Simulation summary

Ta2SbVO10 (Pm, No. 6) by LDA → E_f -2.62 eV atom⁻¹
Pb4SSe2Te (Pm, No. 6) by SevenNet-0 (machine-learned potential) (remark: doubtful: it includes the strain energy of another functional's geometry) → E_f -0.51 eV atom⁻¹
Y3Rh2CoGa8 (Immm) by PBE → E_f -0.63 eV atom⁻¹
Sc6SnB2Sb (P4/mmm, No. 123) by PBEsol → E_f -0.68 eV atom⁻¹